First-principles data

r²SCAN gives the (11-20) surface of Ru2Co (P-6m2) (6.6 Å film) a surface energy γ of 2.89 J/m^2.

r²SCAN predicts that the (110) surface plane of Mo2IrCo (P4/mmm) (3.8 Å slab) has a surface energy γ of 3.04 J/m^2.

r²SCAN predicts that the (110) surface plane of MnAuCuAl (F-43m) (6.5 Å slab) (remark: doubtful: it includes the strain energy of another functional's geometry) has a surface energy γ of 1.24 J/m^2.

LDA (VWN) predicts that the (110) surface plane of L10 VPt (17.0 Å slab) (remark: doubtful: it includes the strain energy of another functional's geometry) has a surface energy γ of 3.16 J/m^2.

HSE predicts that the (100) surface plane of FeCoNi3 (I4mm) (3.7 Å slab) (remark: doubtful: it includes the strain energy of another functional's geometry) has a surface energy γ of 1.85 J/m^2.

GGA-PBEsol predicts that the (11-20) surface plane of La2FePdO6 (R-3) (11.3 Å slab) (remark: not the ground state) has a surface energy γ of 0.73 J/m^2.

r2SCAN+rVV10 gives the (110) surface plane of MgRuNiGa (F-43m) (6.3 Å slab) a surface energy γ of 2.00 J/m^2.

PET-OMAD-S (machine-learned potential) gives the (010) surface plane of Zn3Se2Te (Cc) (18.4 Å slab) a surface energy γ of 0.33 J/m^2.